Simulation summary

Formula, Space group, Method, Remark, Result
KInH2F4, I422, DFT (PBEsol), without LO-TO splitting, ω_max(Γ) 1508 cm^-1
SrTiV2O8, P-3m1, DFT (PBEsol), -, bulk modulus B0 81 GPa